carbon on the oxygen site with added hydrogen near the interface of a-Al2O3 on a-InGaZn4O7, 6.6 Å into the amorphous InGaZn4O7 from interface 1 | DFT-r2SCAN (remark: one site in one model; shallow levels aren't counted; the passivant doesn't stay bonded at the defect; includes a wider rearrangement of the stack; its depth differs with its charge) | stable charge state q at E_F = E_V (amorphous InGaZn4O7) 7 e | q at E_F = E_CBM of amorphous InGaZn4O7 5 e
N_O point defect close to the interface of amorphous HfO2 on amorphous InGaZn4O7, 2.9 Å into the amorphous InGaZn4O7 from interface 2, at a site bonded to 1 Ga + 3 Zn | DFT-r2SCAN (remark: one site in one model; shallow levels aren't counted; includes a wider rearrangement of the stack; a more oxidized form may be more stable; its depth differs with its charge) | stable charge state q at E_F = E_V (amorphous InGaZn4O7) 5 e | q at E_F = E_CBM of amorphous InGaZn4O7 -1 e